First-principles data

1. Zn at the coincidence interface of Mo(110) with two sheets of graphene, interfacial area of 1.12 nm² per solute, 16:22 surface-cell matching, rotated 6.2°, strains of -0.1% and -2.6% applied to the graphene: RPBE+D4 (remark: not checked against measurements; an idealized interface, with no sites tried inside the graphene; its dispersion energy is unsure; its electronic state is unsure) min E$_{seg}$ vs. substitutional solute in bulk Mo (E$_{seg}$ < 0: segregation favored) -0.89 eV
2. initially unpassivated GaAs(110) with fluorine adsorbed to an areal density of 4.4 atoms/nm², removal of one surface atom as GaF(g), lateral cell area of 1.35 nm²: rev-vdW-DF2//r2SCAN+rVV10 (remark: not checked against measurements; a rebuilt layer, which a real surface needn't reach; an upper bound) removal energy at the easiest site found, with any ligands taken from the surface 2.56 eV
3. pristine Cu$_2$O(111), C atom (bonded to O and 2 C; one of 2 alike) of intact adsorbed acetylacetone (enol), surface concentration Γ = 0.81 nm⁻²: r2SCAN ΔSCF on r2SCAN+rVV10 geometries (remark: not checked against measurements; another termination may be more stable; the surface is metastable, as it has a lower form; includes a rearrangement of the slab; less sure, as electrons probably drifted into a level that the hole pulls down) ΔE$_B$ C 1s vs. gas-phase Hacac C bonded to O and 2 C (C–O 1.25 Å, C–C 1.43–1.50 Å) -1.28 eV, final-state (screening) part of the C 1s shift (relative to C bonded to O and 2 C in gaseous Hacac, C-O 1.25 Å, C-C 1.43 to 1.50 Å) -2.77 eV
4. CH$_3$NH* → CH$_3$N* + H* on Al/Ru-terminated RuAl(110): harmonic transition-state theory on rev-vdW-DF2 (remark: this method missed its lab check on barriers) log₁₀ of the forward rate constant k$_f$ (s⁻¹) at 200 °C 8.2, log₁₀ of the forward rate constant k$_f$ (s⁻¹) at 300 °C 9.1, log₁₀ of the forward rate constant k$_f$ (s⁻¹) at 400 °C 9.7, log10(k$_{rev}$/s⁻¹) at 300 °C, per site at unit coverages 0.9
5. binding of the H$_2$PO$_4$⁻ anion to [Ce(H$_2$PO$_4$)(H$_2$O)$_7$]²⁺ yielding [Ce(H$_2$PO$_4$)$_2$(H$_2$O)$_6$]⁺ + H$_2$O in water, ligand, in any protonation state: phosphate: ωB97M-V/C-PCM//B3LYP-D4 with no outer waters (remark: the same calculation in ωB97M-V/SMD missed its lab check) log10 of the association constant at 25 °C 16.6
6. O vacancy in the interfacial region of orthorhombic Hf$_{0.5}$Zr$_{0.5}$O$_2$(100) on amorphous Al$_2$O$_3$, 2.1 Å from interface 2 on the o-Hf$_{0.5}$Zr$_{0.5}$O$_2$ side, site with 1 Hf and 2 Zr neighbours: hybrid DFT (HSE06) (remark: one site in one model) net spin polarization N↑ − N↓ in charge state -2 0.00 μ_B, shortest interatomic distance across the vacant site, Hf-Zr, for charge state q = -2 3.14 angstrom
7. gallium(III) phosphide in F$\bar{4}$3m, silicon on the phosphorus sublattice at the Ga-core 30° Shockley partial dislocation, Burgers vector 1/6⟨112⟩, line along ⟨110⟩, glide plane (111), core structure: glide set, with its core atoms paired along the line, one defect per 15.4 Å of line: DFT (r2SCAN) (remark: not checked against measurements; includes the potential of a charged line, which depends on the cell) core-site defect level (+1/-1) above bulk E$_v$ 0.72 eV
8. an intermediate of the gas-phase protolysis Mo(NH2)3Cl2 + NH3 → Mo(NH2)4Cl + HCl, doublet, whose only reacting bonds are the old H-N and the new Mo-N, off the path: ωB97X-D3(BJ) H-Cl bond distance (bond that forms during the reaction) 2.08 angstrom, MBO(H–Cl) for the bond formed during the reaction 0.22
9. m-hafnia, O-site F next to Hf-site Si, charge 0, spin 1/2, on the O site with 3 Hf at a mean 2.08 Å, about C1 symmetry, nucleus: Hf with 7 O at 2.03 to 2.24 Å, 3.48 Å from the atom with the most spin: r2SCAN on HSE06 geometries Voronoi atomic spin population ρ 0.006 electrons
10. Al$_3$Ir in P6$_3$/mmc, freestanding 0.83-nm-thick (10$\bar{1}$0)-oriented thin film, 7-layer slab, Al-terminated on both sides: DFT (r2SCAN) (remark: this method missed its lab check on elements' work functions) work function Φ 4.22 eV
11. isolated Mg adatom on the bare InAs(110) surface: r2SCAN+rVV10 (remark: this method missed its lab check on metal adatoms; one such structure, met by chance) adsorption energy from the free atom, once it has entered or rearranged the surface -1.959 eV
12. gas-phase dissociative electron attachment e⁻ + Co(CO)2(NO)(thf) → Co(CO)2(thf) + NO⁻, thf: tetrahydrofuran: r2SCAN-D4//ωB97X-D3(BJ) (remark: not checked against measurements) 0 K thermochemical limit for the reaction 2.12 eV
13. Ga$_2$O$_3$ in the amorphous phase, Ga atom (bonded to 5 O; 3.64 Å from the defect) at an O vacancy with one H 2.3 Å away (charge -1; as H on metal; the missing O was bonded to 3 Ga; the metals nearest to the vacant site are Ga at 1.0 Å, Ga at 1.7 Å, Ga at 3.0 Å, Ga at 3.5 Å and Ga at 3.6 Å): HSE06 on r2SCAN geometries (remark: such values missed their lab check; a learned potential made the glass; metals trap two of the electrons; includes a lasting rearrangement of the glass) ⁷¹Ga quadrupole coupling constant (C_Q) -9.1 MHz
14. F on O's site in amorphous InGaZnO4 (cooled at 3 K/ps), at an O site originally bonded to In at 2.06 Å, In at 2.09 Å, In at 2.10 Å: DD-PBE0 (remark: a learned potential made the glass; not checked against measurements; one site in one model) Fermi level, counted upwards from the conduction band minimum, at which the ion takes two electrons and parts into a neutral O vacancy and a distant ion (charge +1) 0.07 eV
15. the reactant complex of the gas-phase protolysis WO(NH2)Cl3 + NH3 → WO(NH2)2Cl2 + HCl, singlet: PBE0-D3(BJ)//ωB97X-D3(BJ) (remark: not checked against measurements) ΔH(298 K) relative to separated reactants -97.8 kJ mol⁻¹
16. KTaO$_3$ in its perovskite form, (111) film at 0% biaxial strain, space group Pm-3m: r2SCAN+rVV10 (remark: not checked against measurements) average bond length d$_{av}$ of K 2.816 angstrom, shortest K bond length 2.816 angstrom, effective coordination number (ECN) of potassium 12.0, maximum displacement of potassium atoms from their ideal sites 0.00 angstrom, average bond length d$_{av}$ of Ta 1.991 angstrom, shortest Ta bond length 1.991 angstrom
17. (110) surface of germanium with one H atop every top-layer Ge atom, etch step (*Ge)GeF3 + F(g) → *Ge• + GeF4(g) (F• breaking the last Ge-Ge back bond; once the site has reacted with 2 HF), lateral cell area of 1.36 nm²: HSE06-D3(BJ)//r2SCAN+rVV10 (remark: this method missed its lab check on barriers; no saddle was found; semilocal DFT tends to lower or remove radicals' barriers) maximum energy climb along the path through desorption, from any state to a later one 0.31 eV
18. titanium in P6$_3$/mmc, S diffusing interstitially, highest-lying saddle configuration for diffusion in 3D, sulfur neighboured by 6 Ti, host titanium dislodged from lattice sites: DFT (r2SCAN) (remark: rough, from a coarse k-mesh) relaxation volume ΔV$_{rel}$ 18.9 Å^3
19. titanium diboride in P6/mmm, one N atom captured by the B monovacancy, B vacancy creation plus N insertion beside 3 B, chemical potentials set by N$_2$ gas and pure boron: RPBE on rescaled r2SCAN geometries (remark: not checked against measurements) dissolution energy neglecting zero-point vibrations 3.26 eV, solution energy including r2SCAN zero-point energy 3.27 eV
20. AlHF$_2$ adsorbed on the (10$\bar{1}$1) facet of Ni$_2$Al$_3$ with Al as the terminating layer: optB88-vdW//rev-vdW-DF2 (remark: the same calculation in rev-vdW-DF2 missed its lab check) E$_{ad}$ (negative = bound) -2.43 eV, formation energy with Al(s), HF(g) and H$_2$(g) as reference states -4.92 eV
21. gaseous Fe(C5H6ClO2)3 (C5H6ClO2 has SMILES CC(=O)C(Cl)=C(C)[O-]), from the crystalline phase in C2/c with Z$_{prim}$ = 2: rev-vdW-DF2 permanent dipole moment 0.56 D, d$_{avg}$(Fe–O) 2.013 angstrom
22. rhombohedral LaAlO3 in R-3c, Cr on Al's site, in its lowest form at each charge: DFT (r2SCAN) (remark: rough, as the host's stress is far from linear; the supercell may bias an open shell's anisotropy; not checked against measurements) biaxial strain coefficient of the formation energy ((001) plane, tensile strain positive) in charge state +1, Fermi energy at the valence-band maximum -45 meV/%, dE_f/dε for uniaxial stress ∥ [100] (ε > 0 in tension, q = +1, E$_F$ = E$_{VBM}$, min. over orientations) -17 meV/%, upper limit over orientations of the formation energy vs. tensile strain slope, uniaxial stress along [100], charge +1, Fermi energy at the valence band edge 1 meV/%
23. bixbyite indium(III) oxide, Si interstitial, charge state +4: hybrid DFT (HSE06) separation between the silicon atom and each of its 2 nearest oxygen atoms 1.62 angstrom, stretching force constant between silicon and each of its 2 nearest oxygen atoms 27.1 eV/Å², interatomic distance r(Si–O) to the 3rd through 4th closest O atoms 1.64 angstrom, Si–O stretching force constant for the 3rd to 4th nearest O atoms 22.7 eV/Å²
24. otherwise Cl-covered Ge(001)-2×1, reaction CH3* + H* → CH4(g) (recombinative desorption) at the two atoms of one dimer (Ge-CH3 and Sn-H), 2.56 nm² cell: r2SCAN+rVV10 (remark: this method missed its lab check on barriers; the surface rearranged as it relaxed) activation barrier 1.92 eV, reverse activation energy from the adsorbed products 1.46 eV
25. single Rh adatom on 1L-MoTe$_2$: transition-state theory on rev-vdW-DF2 with r2SCAN+rVV10's prefactor (remark: the same calculation in r2SCAN+rVV10 missed its lab check on barriers) hop frequency per pathway in the easiest direction at 25 °C 0.011 s⁻¹, hop frequency per pathway in the easiest direction at 100 °C 11 s⁻¹, hop frequency per pathway in the easiest direction at 250 °C 27000 s⁻¹, hop frequency per pathway in the easiest direction at 400 °C 2.1e+06 s⁻¹
26. reaction Rh(CH2CHCHCH2)(Cp)* → Rh(CH2CHCHCH2)* + (Cp)* on Rh(211) precovered with 1.7 (Cp) per nm², simulation cell of 1.78 nm² in the surface plane: harmonic transition-state theory on RPBE//rev-vdW-DF2 (remark: the layer rearranges into a higher form than its reference, and a lower one may exist; the search may have missed a lower arrangement of the layer; may be too fast, as any rise to the separated fragments isn't counted) base-10 logarithm of the reaction probability per incident gas molecule at 300 °C, if not blocked by the layer -10.8
27. rutile (titania), Ti-site Ni, charge -1, spin 1/2, about C2h symmetry, nucleus: O with 2 Ti at 1.87 to 2.02 Å and 1 Ni at 1.91 Å, 1.91 Å from the atom with the most spin, mean of 4 alike: r2SCAN on HSE06 geometries ¹⁷O quadrupole coupling constant -5.32 MHz, Voronoi atomic spin population ρ -0.028 electrons
28. clean W(100) surface, one impact of a neutral 25 eV He atom, normal incidence, impact parameters 0.93 Å to top-layer W and 1.44 Å to W at depth 1.5 Å, slab at 0 K, depth measured from the topmost host atom, positive inward: r2SCAN molecular dynamics (remark: one trajectory, not a mean) instantaneous slab kinetic energy (t = 415.6 fs) 5.81 eV
29. near-interface Ga dangling bond (N3 backbonds) + SH, Si$_3$N$_4$ on polar GaN, 0.6 Å deep in GaN, interface 1, Ga-face (0001) GaN/Si$_3$N$_4$: DFT (r2SCAN) (remark: one site in one model; the site was built around H, so may be tight; a lower structure may be missing; not checked against measurements) SH binding energy (positive = bound) vs. the free radical, charge state 0 before and after 1.37 eV, SH-radical binding energy, positive if bound, Fermi level at the gap center of GaN 0.68 eV, E$_b$(SH) relative to the isolated SH radical, E$_b$ > 0 if bound, E$_F$ = E$_C$ of GaN 1.37 eV
30. Al$_2$O$_3$(1$\bar{1}$02) (α phase, clean surface), O atom (in C2H3O2; bonded to C, and to Al of the surface; accepting an H bond from O; one of 2 alike) of reacted acetic acid (split into C2H3O2 (on Al) and H (on O)), surface concentration Γ = 0.82 nm⁻²: HSE06 ΔSCF on r2SCAN+rVV10 geometries (remark: other products may be lower) O 1s core-level binding energy (CLBE, from the surface's pre-adsorption vacuum level, aligned to one measured peak) 537.70 eV, O 1s chemical shift referenced to the substrate's own O 1s line 1.80 eV
31. Si(CH3)2(N(C(CH3)(NCH(CH3)2))(CH(CH3)2)) adsorbed on Co(0001): optB88-vdW//rev-vdW-DF2 (remark: the same calculation in rev-vdW-DF2 missed its lab check) formation energy relative to CH$_4$(g), NH$_3$(g), SiH$_4$(g) and H$_2$(g) 4.92 eV
32. gas-phase dissociative electron attachment e⁻ + SiCl3(OiPr) → SiCl2(OiPr)⁻ + Cl: CCSD(T)//ωB97X-D3(BJ) (remark: not checked against measurements) 0 K thermochemical limit for the reaction 2.25 eV